Simulation summary

- pair of neutral Cd and W atoms in vacuum, lowest electronic state found, head-on collision, by centre-of-mass energy: scalar-relativistic Hartree-Fock (remark: not checked against measurements) turning-point distance for a collision energy of 300 eV 0.974 Å, turning-point distance for a collision energy of 1000 eV 0.735 Å, turning-point distance for a collision energy of 3000 eV 0.540 Å
- one Co atom on free-standing graphene with a single C vacancy, at 2% biaxial tension: rev-vdW-DF2 on r2SCAN+rVV10 geometries (remark: the same calculation in r2SCAN+rVV10 missed its lab check) E_sheet + E_free atom − E_sheet+atom at the most stable site 8.14 eV, ETS (through-sheet penetration, free atom = 0) -6.21 eV, relative energy of the deepest site (zero: adatom on pristine sheet) -7.02 eV, transition-state energy of through-layer migration, adatom on the pristine layer as reference -5.09 eV
- hydroxyl-terminated α-Al2O3(0001) (15.3 μ-OH/nm²), band of the O-C stretch of CH3 bonded to O (mixed with the rock of CH3 bonded to O; the higher in wavenumber of 2 such; one mode per cell) at the reacting site after the step O-H* + Hf(OMe)4 → O-Hf(OMe)3* + MeOH, 1.4 nm² cell: PBEsol (remark: not checked against measurements; the product may have lower forms; rough, from few k-points) total in-plane IR intensity per cell (both components added) 300 km/mol
- a-InGaO (In:Ga = 1:5), Ga atom (bonded to 4 O; 3.11 Å from the defect) at interstitial H (charge -1; as H on metal; nearest metals Ga at 1.6 Å, Ga at 2.6 Å, Ga at 3.1 Å, Ga at 3.2 Å and Ga at 3.3 Å): r²SCAN (remark: not checked against measurements; a learned potential made the glass; usually not the lowest form at this charge; without the cell's charged background, about 0.2 eV higher per unit of positive charge; with the core hole its sign may differ) Ga 1s binding energy shift without final-state effects, relative to the Ga average in the defect-free film 0.05 eV, Ga 1s binding energy shift in the initial-state approximation, relative to the same atom without the defect -0.20 eV
- wurtzite AlN alloyed with Sc at 12.5% of the cation sites, stress-free, one quasi-random Al42Sc6N48 cell, single domain: HSE06 stiffness tensor element c11 365 GPa, stiffness tensor element c12 145 GPa, stiffness tensor element c13 123 GPa, stiffness tensor element c33 306 GPa, stiffness tensor element c44 114 GPa
- gaseous bis(1-dimethylamino-2-methyl-2-propoxo)nickel (Ni(dmamp)2), C atom (bonded to 3 H and N; one of 4 alike), isolated molecule: r2SCAN ΔSCF on r2SCAN+rVV10 geometries (remark: its lab check passed, but lacked some of these elements) C 1s CEBE (vs. vacuum, calibrated to one measured line) 291.01 eV, XPS chemical shift of C 1s vs. C bonded to 4 H in CH4(g) 0.17 eV, C 1s binding-energy shift excluding final-state relaxation, relative to C coordinated to 4 H in gaseous CH4 1.13 eV, final-state effect on the C 1s core-electron binding energy shift from C bonded to 4 H in gaseous CH4 -0.96 eV
- hydrogen-passivated Si(100)-2×1 surface with one hydrogen atom on each dimer atom, etch step (*Si)2(*SiH)SiH + HCl(g) → (*Si)(*SiH)SiHCl + *SiH (HCl breaking the Si-Si back bond; doped with As; As in place of a subsurface Si, two bonds from the site), 1.18 nm² cell: HSE06-D3(BJ)//r2SCAN+rVV10 (remark: not checked against measurements; a state is metallic, and so sensitive to the k-mesh; its electronic state is in doubt) adsorption energy E_ads before reaction (negative = exothermic) -0.22 eV, relative energy of the product at the best site found (separated reactants as zero) -0.15 eV
- β-Si3N4(0001) surface with OH and NH densities of 6.0 and 6.0 nm⁻², respectively, reaction RuCpEt(CO)2 → Ru(C5H5)Et(CO)* + CO (RuCpEt(CO)2 = dicarbonyl(cyclopentadienyl)(ethyl)ruthenium), 1.50 nm² cell, gas at 10 Pa: transition-state theory on rev-vdW-DF2//r2SCAN+rVV10 (remark: this method missed its lab check on sticking probabilities; the slab has a lower form; with estimated vibrations) common logarithm of the net per-site reaction rate in s⁻¹ at 150 °C, competition from other reactions ignored -19.7, common logarithm of the net per-site reaction rate in s⁻¹ at 250 °C, competition from other reactions ignored -16.2, common logarithm of the net per-site reaction rate in s⁻¹ at 350 °C, competition from other reactions ignored -13.8, common logarithm of the net per-site reaction rate in s⁻¹ at 450 °C, competition from other reactions ignored -12.0
- orthorhombic HfO2 [Pca21], In substituting for Hf, with the pure elements as reservoirs: HSE06 (remark: a hybrid suits this metal reservoir poorly; not checked against measurements) formation energy with the Fermi level at midgap 6.21 eV, thermodynamically stable charge state at EF = E_VBM + Eg/2 -1 e, E_form at the VBM (q = +1) 7.61 eV, E_form at the VBM (q = -1) 9.25 eV
- GaN, Si substituting for N, charge 0, spin 1/2, about C1 symmetry, nucleus: Si with 4 Ga at 2.22 to 2.31 Å, part of the defect and with the most spin: DD-PBE0 on HSE06 geometries site spin magnetisation (Voronoi-cell integration) 0.397 electrons
- pristine Pt(111), one impact of a neutral 14.3 eV Xe atom, incident at 45° from the normal, on a line that passes 0.92 Å from Pt at the top and 1.05 Å from Pt at the top, slab at 0 K, depths below the host's highest atom, negative above it: r2SCAN molecular dynamics (remark: one trajectory, not a mean) E_kin of the projectile at 87.2 fs 5.71 eV, E_kin of the projectile at 94.9 fs 4.59 eV, E_kin of the projectile at 139.2 fs 6.50 eV, E_kin of the projectile at 180.9 fs 6.67 eV, E_kin of the projectile at 201.6 fs 6.64 eV, E_kin of the projectile at 243.4 fs 6.57 eV
- 4H-CSi, Ir substituting for C, 4H polytype, quasi-cubic (k) C site, charge +1, no free-carrier scattering, 1e20 defects/cm³, 300 K, relaxation-time approximation: r2SCAN + T-matrix and Boltzmann transport (remark: this method missed its lab check on dopants that give free carriers; the defect's scattering is probably a little low) ν at 50% cumulative κL 5.8 THz, MFP below which phonons contribute 50% of the lattice thermal conductivity 130 nm
- amorphous SiOCN with 11 at.% H (Si40O40N18C10H14 model), reaction Si-C + HF → Si-F + H-C of one molecule with one Si-C bond, at one 1.98 Å bond picked for a low transition state, with the attacked Si bonded to 2 O, 1 N and 1 C, and the leaving C to 2 H and 2 Si at angles of 97°, 109° and 140° to the bond: PBE0-D3(BJ) on r2SCAN+rVV10 geometries (remark: barely checked against measurements; the glass is a bond-switching model; probably about 0.2 eV too low, to judge by coupled cluster on molecules) saddle-point energy (isolated molecule + pristine glass taken as zero) 0.63 eV, ΔE‡ relative to the molecule's lowest minimum beside the bond 1.15 eV
- C at the Cu Σ11 (113) symmetric tilt GB with [1-10] tilt axis (fcc), one solute atom per 0.85 nm²: RPBE (remark: only its sign in r2SCAN was checked against measurements) effect of solute on work of separation, per solute atom, Rice-Wang (positive = cohesion-enhancing, negative = embrittling), ground-state solute site on either fracture surface -0.08 eV
- a 3-layer stack of WSe2 in AbA BcB CaC stacking, sites lettered from the bottom, anions in capitals: r2SCAN+rVV10 (remark: not checked against measurements) energy of the valence band top at the Gamma point measured from the vacuum level above -5.171 eV, layer 1 character of the valence-band maximum (bottom layer = 1) 16 %, layer 2 character of the valence-band maximum (bottom layer = 1) 58 %, layer 3 character of the valence-band maximum (bottom layer = 1) 27 %, conduction-band minimum (CBM) located 0.53 of the way from Γ to K, measured from the upper-surface vacuum level -3.801 eV, fraction of the CBM probability density in layer 1 from the bottom 37 %
- an isolated pair of neutral Xe and Ir atoms, lowest electronic state found, relative to the separate atoms: scalar-relativistic Hartree-Fock (remark: not checked against measurements; lacks spin-orbit coupling, which matters here) energy relative to the separated atoms at R = 1.2 Å 145.3 eV, energy relative to the separated atoms at R = 1.3 Å 95.84 eV, energy relative to the separated atoms at R = 1.4 Å 63.24 eV, energy relative to the separated atoms at R = 1.5 Å 42.15 eV, energy relative to the separated atoms at R = 1.6 Å 28.35 eV, energy relative to the separated atoms at R = 1.8 Å 12.90 eV
- originally adsorbate-free amorphous InGaZnO4 following an uptake of 6.0 HF per nm², removal of one surface atom as ZnF2(g), 1.16 nm² cell: rev-vdW-DF2//r2SCAN+rVV10 (remark: not checked against measurements; a rebuilt layer, which a real surface needn't reach; an upper bound; one patch of a glass that a learned potential made) ΔE_rem (minimum over sites found, any ligands supplied by the surface) 3.55 eV
- gas-phase reaction YF2 → YF + F: a collision-limit estimate on PBE0-D3(BJ) (remark: not checked against measurements) upper limit of log10 k∞ (k∞ in s⁻¹) at 200 °C -52.9, upper limit of log10 k∞ (k∞ in s⁻¹) at 300 °C -41.0, upper limit of log10 k∞ (k∞ in s⁻¹) at 400 °C -32.6
- α-quartz O2Si, As substituting for Si, net spin 0 μB at charge +1 and 1 μB at charge 0: r2SCAN + one-dimensional multiphonon theory with HSE06 coupling (remark: one charge is never the lowest (negative U); such values missed their lab check badly, and real capture can be far faster) hole-capture cross section of the 0 charge state at 300 K, direct multiphonon process 1.5e-17 cm²
- TiSi2(131) surface step SiH2Br(ad) → SiH2(ad) + Br(ad) (Strukturbericht C54, Si/Ti-terminated, cell edges a < b < c): r2SCAN+rVV10//rev-vdW-DF2 (remark: not checked against measurements) reaction energy relative to isolated adsorbed species, without coadsorbate interactions -1.05 eV
- wurtzite AlN with Yb on 33.3% of the cation sites, stress-free, one quasi-random Al32Yb16N48 cell: PBEsol (remark: the same calculation in r2SCAN+rVV10 missed its lab check) piezoelectric coupling coefficient kt^2 17.5 %
- gas-phase dissociative ionization e⁻ + B(CH2SiMe3)Cl2 → BCl2⁺ + CH2SiMe3 + 2 e⁻: ωB97M-V//ωB97X-D3(BJ) (remark: not checked against measurements) thermochemical reaction threshold ΔE(0 K) 11.95 eV
- gas-phase electron-impact dissociative ionization e + AlCl(NH2) → AlCl⁺ + NH2 + 2e: ωB97M-V//ωB97X-D3(BJ) (remark: not checked against measurements) thermochemical reaction threshold ΔE(0 K) 11.58 eV
- amorphous In-Ga-Zn oxide (In:Ga:Zn = 3:1:1), O atom (bonded to 4 In; 3.29 Å from the defect) at an O vacancy (charge 0; the missing O was bonded to 2 In and 1 Zn; nearest metals In at 1.3 Å, In at 2.2 Å, Zn at 2.8 Å, Ga at 3.2 Å and In at 3.5 Å): r²SCAN (remark: such values missed their lab check; a learned potential made the glass; includes a lasting rearrangement of the glass) oxygen-17 quadrupolar coupling C_Q 2.62 MHz, ηQ 0.48
- isolated Ni atom on a suspended pristine InSe monolayer: r2SCAN+rVV10 (remark: not checked against measurements) barrier to cross the sheet from its most stable binding site 1.42 eV
- anatase O2Ti, Bi substituting for Ti, in its lowest form at each charge: r²SCAN (remark: not checked against measurements) charge-state -1 relaxation volume, Fermi level pinned to the valence band edge 20.4 Å3, charge-state -1 relaxation volume, Fermi level pinned to the conduction band edge 20.9 Å3, change in formation energy per unit tensile biaxial strain in the (001) plane for charge state -1 with the Fermi level at the valence band maximum -202 meV/%, strain coefficient of the formation energy for uniaxial stress along [100], tension positive, charge state q = -1, EF = VBM -82 meV/%
- a 5-atom Bi cluster on Ru(0001), with a quarter layer of O in hcp hollows (2×2), lowest heaped or upright form: r2SCAN+rVV10 (remark: the slab's magnetism may be an artefact) minimum Bi-Bi interatomic distance in the cluster 3.11 Å, shortest interatomic distance to O in the surface 2.70 Å, sum of the Bader charges of the cluster atoms 1.20 e, Σm_Hirshfeld over the cluster atoms (spin only) 0.0 μ_B, adhesion energy of the cluster to the support, without cluster relaxation energy (positive = attractive) 10.27 eV
- gaseous PbOCl⁻, singlet, anion of: chlorooxolead: ωB97X-D3(BJ) zero-point vibrational energy 0.067 eV
- O2 on Se's site in free-standing monolayer 1T-SnSe2: rev-vdW-DF2 equilibrium charge state at midgap 0.00 e
- Ti [P63/mmc], (0001) surface, unreconstructed: PBEsol (remark: not checked against measurements) E_vac − EF 4.52 eV [observed: Ti (hcp, P63/mmc): work function 4.45 eV ((0001) face)]
- splitting of a free NiCl2(NH3) molecule into neutral NiCl(NH3) and Cl fragments: PBE0-D3(BJ)//ωB97X-D3(BJ) (remark: not checked against measurements) ΔE_diss(0 K) 3.35 eV
- uncovered W(110) vs. NH2/NH-terminated amorphous Si3N4 (4.3 and 4.3 per nm² respectively), initial uptake of methoxo(methyl)bis(methylcyclopentadienyl)hafnium after the inhibitor trimethoxy(propyl)silane (100 Pa; a full layer wherever it stays), precursor at 10 Pa: transition-state theory on optB88-vdW//r2SCAN+rVV10 (no better than guessing on published processes) (remark: r2SCAN+rVV10 missed its lab check on sticking probabilities; first steps on ideal surfaces, not a film's selectivity; one patch of a glass that a learned potential made; the limits are for a further step that takes 1 s or no time; the slab has a lower form; this approach missed its lab check on selectivity) lower limit of log10 of the uptake-rate ratio W(110)/Si3N4 at 150 °C -8.1, upper limit of log10 of the uptake rate on W(110) over that on Si3N4 at 150 °C 6.7